Hf2TiO6 in P42/mnm by Boltzmann equation in r2SCAN -> relative coherence contribution to the lattice thermal conductivity at 300 K (BTE, r2SCAN) 7.65 %, κL,max/κL,min at 300 K (r2SCAN, BTE) 1.18, lowest principal lattice thermal conductivity at 300 K from the phonon Boltzmann equation with r2SCAN force constants 7.02 W m⁻¹ K⁻¹, mean fractional phonon linewidth at T = 300 K from r²SCAN Boltzmann transport calculations 3.17 %, r2SCAN direction-averaged lattice thermal conductivity κL at 300 K 7.43 W m⁻¹ K⁻¹
CaCrO4 in I41/amd, #141 by Boltzmann equation in r2SCAN -> relative coherence contribution to the lattice thermal conductivity at 300 K (BTE, r2SCAN) 7.08 %, mean phonon Γ/ω (r2SCAN, 300 K) 2.9 %
CdI2-type HfSe2 by Boltzmann equation in r2SCAN+D4 -> relative coherence contribution to the lattice thermal conductivity at 300 K (BTE, r2SCAN) 0.84 %, BTE-calculated mean phonon thermal conductivity κph at 300 K using the r²SCAN functional 8.16 W m⁻¹ K⁻¹, r2SCAN+vdW average phonon linewidth-to-frequency ratio at 300 K 2.9 %, lowest principal lattice thermal conductivity at 300 K from the phonon Boltzmann equation with r2SCAN force constants 1.53 W m⁻¹ K⁻¹, ratio of the largest to the smallest principal lattice thermal conductivity at 300 K in r2SCAN with van der Waals interactions 7.5
HfLiO4Rh in Imma, #74 by Boltzmann equation in r2SCAN -> relative coherence contribution to the lattice thermal conductivity at 300 K (BTE, r2SCAN) 3.30 %, κL,max/κL,min at 300 K (r2SCAN, BTE) 1.92, lowest principal lattice thermal conductivity at 300 K from the phonon Boltzmann equation with r2SCAN force constants 7.76 W m⁻¹ K⁻¹, mean fractional phonon linewidth at T = 300 K from r²SCAN Boltzmann transport calculations 2.72 %, r2SCAN direction-averaged lattice thermal conductivity κL at 300 K 12.37 W m⁻¹ K⁻¹
gahnite (Al2O4Zn) by Boltzmann equation in r2SCAN -> relative coherence contribution to the lattice thermal conductivity at 300 K (BTE, r2SCAN) 3.32 %, κL,max/κL,min at 300 K (r2SCAN, BTE) 1.00, lowest principal lattice thermal conductivity at 300 K from the phonon Boltzmann equation with r2SCAN force constants 29.18 W m⁻¹ K⁻¹, mean fractional phonon linewidth at T = 300 K from r²SCAN Boltzmann transport calculations 0.80 %, r2SCAN direction-averaged lattice thermal conductivity κL at 300 K 29.18 W m⁻¹ K⁻¹; vs observed: thermal conductivity = 27.3 W/(m K) (ceramic, 97.0% dense, xenon flash)
Tm2GeTe in R-3m by Boltzmann equation in r2SCAN+rVV10 -> relative coherence contribution to the lattice thermal conductivity at 300 K (BTE, r2SCAN) 0.00 %, r2SCAN+vdW average phonon linewidth-to-frequency ratio at 300 K 0.5 %
bridgmanite (MgO3Si) in Pnma, #62 by Boltzmann equation in r2SCAN -> relative coherence contribution to the lattice thermal conductivity at 300 K (BTE, r2SCAN) 5.24 %, κL,max/κL,min at 300 K (r2SCAN, BTE) 1.09, lowest principal lattice thermal conductivity at 300 K from the phonon Boltzmann equation with r2SCAN force constants 15.13 W m⁻¹ K⁻¹, mean fractional phonon linewidth at T = 300 K from r²SCAN Boltzmann transport calculations 1.16 %, BTE-calculated mean phonon thermal conductivity κph at 300 K using the r²SCAN functional 15.90 W m⁻¹ K⁻¹, average lattice thermal conductivity at 300 K for a grain size of 20 nm (r2SCAN) 6.6 W m⁻¹ K⁻¹; vs observed: thermal conductivity = 5.1 W/(m K) (perovskite, polycrystal, 298 K, thermal diffusivity)
InAlSb2 in I-42d by Boltzmann equation in r2SCAN -> relative coherence contribution to the lattice thermal conductivity at 300 K (BTE, r2SCAN) 0.66 %, κL,max/κL,min at 300 K (r2SCAN, BTE) 1.11, lowest principal lattice thermal conductivity at 300 K from the phonon Boltzmann equation with r2SCAN force constants 14.31 W m⁻¹ K⁻¹, mean fractional phonon linewidth at T = 300 K from r²SCAN Boltzmann transport calculations 0.53 %, BTE-calculated mean phonon thermal conductivity κph at 300 K using the r²SCAN functional 15.38 W m⁻¹ K⁻¹
chalcopyrite AgGaSe2 in I-42d by Boltzmann equation in r2SCAN -> relative coherence contribution to the lattice thermal conductivity at 300 K (BTE, r2SCAN) 15.40 %, κL,max/κL,min at 300 K (r2SCAN, BTE) 1.14, lowest principal lattice thermal conductivity at 300 K from the phonon Boltzmann equation with r2SCAN force constants 0.73 W m⁻¹ K⁻¹, mean fractional phonon linewidth at T = 300 K from r²SCAN Boltzmann transport calculations 5.09 %, r2SCAN direction-averaged lattice thermal conductivity κL at 300 K 0.802 W m⁻¹ K⁻¹; vs observed: thermal conductivity = 1 W/(m K) (chalcopyrite)
CrIn3Mg2S8 in R-3m, #166 by Boltzmann equation in r2SCAN -> relative coherence contribution to the lattice thermal conductivity at 300 K (BTE, r2SCAN) 3.77 %, mean fractional phonon linewidth at T = 300 K from r²SCAN Boltzmann transport calculations 1.52 %
In6S7 in P21/m by Boltzmann equation in r2SCAN+rVV10 -> relative coherence contribution to the lattice thermal conductivity at 300 K (BTE, r2SCAN) 32.19 %, ratio of the largest to the smallest principal lattice thermal conductivity at 300 K in r2SCAN with van der Waals interactions 2.33, smallest principal value of the lattice thermal conductivity tensor at 300 K from r²SCAN with van der Waals interactions 0.55 W m⁻¹ K⁻¹, r2SCAN+vdW average phonon linewidth-to-frequency ratio at 300 K 4.6 %, BTE-calculated mean phonon thermal conductivity κph at 300 K using the r²SCAN functional 0.85 W m⁻¹ K⁻¹
BaO3Si in P212121, #19 by Boltzmann equation in r2SCAN -> relative coherence contribution to the lattice thermal conductivity at 300 K (BTE, r2SCAN) 25.24 %, κL,max/κL,min at 300 K (r2SCAN, BTE) 3.31, lowest principal lattice thermal conductivity at 300 K from the phonon Boltzmann equation with r2SCAN force constants 0.73 W m⁻¹ K⁻¹, mean phonon Γ/ω (r2SCAN, 300 K) 7.7 %, BTE-calculated mean phonon thermal conductivity κph at 300 K using the r²SCAN functional 1.32 W m⁻¹ K⁻¹
B6GaO18Sr6Y in R-3, #148 by Boltzmann equation in r2SCAN -> relative coherence contribution to the lattice thermal conductivity at 300 K (BTE, r2SCAN) 18.85 %, κL,max/κL,min at 300 K (r2SCAN, BTE) 1.13, lowest principal lattice thermal conductivity at 300 K from the phonon Boltzmann equation with r2SCAN force constants 2.10 W m⁻¹ K⁻¹, mean fractional phonon linewidth at T = 300 K from r²SCAN Boltzmann transport calculations 2.51 %, r2SCAN direction-averaged lattice thermal conductivity κL at 300 K 2.19 W m⁻¹ K⁻¹
AlGaN2 in P3m1, #156 by Boltzmann equation in r2SCAN -> relative coherence contribution to the lattice thermal conductivity at 300 K (BTE, r2SCAN) 0.03 %, κL,max/κL,min at 300 K (r2SCAN, BTE) 1.61, lowest principal lattice thermal conductivity at 300 K from the phonon Boltzmann equation with r2SCAN force constants 132.65 W m⁻¹ K⁻¹, mean fractional phonon linewidth at T = 300 K from r²SCAN Boltzmann transport calculations 0.31 %, r2SCAN direction-averaged lattice thermal conductivity κL at 300 K 186.3 W m⁻¹ K⁻¹
DyCl3 in Cmcm by Boltzmann equation in r2SCAN+rVV10 -> relative coherence contribution to the lattice thermal conductivity at 300 K (BTE, r2SCAN) 4.40 %, κL,max/κL,min at 300 K (r2SCAN, BTE) 5.73, smallest principal value of the lattice thermal conductivity tensor at 300 K from r²SCAN with van der Waals interactions 0.928 W m⁻¹ K⁻¹, r2SCAN+vdW average phonon linewidth-to-frequency ratio at 300 K 2.8 %, BTE-calculated mean phonon thermal conductivity κph at 300 K using the r²SCAN functional 3.17 W m⁻¹ K⁻¹
CdMgSe4Zn2 in I-42m, #121 by Boltzmann equation in r2SCAN -> relative coherence contribution to the lattice thermal conductivity at 300 K (BTE, r2SCAN) 1.78 %, κL,max/κL,min at 300 K (r2SCAN, BTE) 1.09, lowest principal lattice thermal conductivity at 300 K from the phonon Boltzmann equation with r2SCAN force constants 6.98 W m⁻¹ K⁻¹, mean fractional phonon linewidth at T = 300 K from r²SCAN Boltzmann transport calculations 1.02 %, r2SCAN direction-averaged lattice thermal conductivity κL at 300 K 7.4 W m⁻¹ K⁻¹